According to r2SCAN+rVV10, Si(110), H-capped at every top Si atom, with Cl in place of 4.8 H per nm² (1.25 nm² cell) (remark: this method missed its lab check on level shifts) has a change in vacuum level on surface modification, aligned to the potential in the slab interior of 0.81 eV.

According to HSE06//r2SCAN+rVV10, fluorinated α-Al₂O₃ (0001) slab, 15.3 bridging F per nm², 2.2 O per nm² replaced by 2 F each (1.37 nm² cell) (remark: a rebuilt layer, which a real surface needn't reach) has a change in vacuum level on surface modification, aligned to the potential in the slab interior of 0.58 eV.

At the RPBE//r2SCAN+rVV10 level, initially clean InP(110) with 0.7 adsorbed HBr molecules per nm² (1.47 nm² cell) (remark: r2SCAN+rVV10 missed its lab check on level shifts) shows a change in vacuum level on surface modification, aligned to the potential in the slab interior of 0.29 eV.

At the rev-vdW-DF2//r2SCAN+rVV10 level, initially clean anatase TiO₂(101) after substitution of 5.2 O atoms per nm², each by 2 F (1.16 nm² cell) shows a change in vacuum level on surface modification, aligned to the potential in the slab interior of 1.77 eV.

According to RPBE//r2SCAN+rVV10, initially clean, siloxane-capped alpha-quartz SiO₂(0001) after adsorption of 3.5 × 10¹⁴ HCl molecules/cm² (1.44 nm² cell) (remark: a rebuilt layer, which a real surface needn't reach) has a change in vacuum level on surface modification, aligned to the potential in the slab interior of -0.43 eV.

At the r2SCAN+rVV10 level, the surface of amorphous HfO₂, initially clean, with HBr adsorbed at an areal density of 10.0 nm⁻² (1.20 nm² cell) (remark: a rebuilt layer, which a real surface needn't reach; one patch of a glass that a learned potential made) shows a change in vacuum level on surface modification, aligned to the potential in the slab interior of 0.89 eV.

According to r2SCAN+rVV10, H-adsorbed Ge(100) (θ = 4.7 H/nm², clean starting surface: p(2×2), buckled dimers) (1.28 nm² cell) (remark: this method missed its lab check on level shifts) has a change in vacuum level on surface modification, aligned to the potential in the slab interior of -0.14 eV.

At the HSE06//r2SCAN+rVV10 level, the 2×1-reconstructed Si₀.₅Ge₀.₅(100) surface, one H on each dimer atom, after it has adsorbed 4.9 HF per nm² (1.23 nm² cell) (remark: a rebuilt layer, which a real surface needn't reach; one random arrangement of the alloy; r2SCAN+rVV10 missed its lab check on level shifts) shows a change in vacuum level on surface modification, aligned to the potential in the slab interior of 0.50 eV.

At the RPBE//r2SCAN+rVV10 level, initially clean monoclinic ZrO₂(-111) with 3.0 HF per nm² adsorbed (1.33 nm² cell) (remark: a rebuilt layer, which a real surface needn't reach) shows a change in vacuum level on surface modification, aligned to the potential in the slab interior of -0.29 eV.

At the r2SCAN+rVV10 level, AlN(10-10), with one F on each top Al and one H on each top N, after adsorbing 1.1 HF per nm² (0.93 nm² cell) shows a change in vacuum level on surface modification, aligned to the potential in the slab interior of 0.02 eV.

At the r2SCAN+rVV10 level, initially clean MgO(100) with 2.8 adsorbed HBr molecules per nm² (1.41 nm² cell) (remark: a rebuilt layer, which a real surface needn't reach) shows a change in vacuum level on surface modification, aligned to the potential in the slab interior of 1.90 eV.

According to RPBE//r2SCAN+rVV10, initially clean wurtzite ZnO (10-10) with 3.0 O per nm² replaced by F at 2 F per O (1.34 nm² cell) has a change in vacuum level on surface modification, aligned to the potential in the slab interior of 0.89 eV.

According to rev-vdW-DF2//r2SCAN+rVV10, a β-Si₃N₄(10-10) slab whose bare face has undergone 4.5 (2 N → 3 O) substitutions per nm² (1.32 nm² cell) (remark: a rebuilt layer, which a real surface needn't reach; the slab may be too thin) has a change in vacuum level on surface modification, aligned to the potential in the slab interior of -0.77 eV.

According to HSE06//r2SCAN+rVV10, fluorinated In₂O₃(111) (bixbyite), 3.4 bridging F per nm², after replacing each of 1.1 O per nm² with 2 F (1.78 nm² cell) has a change in vacuum level on surface modification, aligned to the potential in the slab interior of 0.02 eV.

At the rev-vdW-DF2//r2SCAN+rVV10 level, monolayer MoS₂ with 11.5 × 10¹⁴ cm⁻² of adsorbed oxygen (1.40 nm² cell) (remark: a rebuilt layer, which a real surface needn't reach) shows a change in vacuum level on surface modification, aligned to the potential in the slab interior of 1.17 eV.

At the RPBE//r2SCAN+rVV10 level, rearranged bare β-Ga₂O₃(010) after hydrogen adsorption to a coverage of 14.6 nm⁻² (1.37 nm² cell) (remark: a rebuilt layer, which a real surface needn't reach) shows a change in vacuum level on surface modification, aligned to the potential in the slab interior of -1.78 eV.

According to HSE06//r2SCAN+rVV10, initially clean GaN(10-10) with 4.1 adsorbed HCl molecules per nm² (0.99 nm² cell) has a change in vacuum level on surface modification, aligned to the potential in the slab interior of 1.48 eV.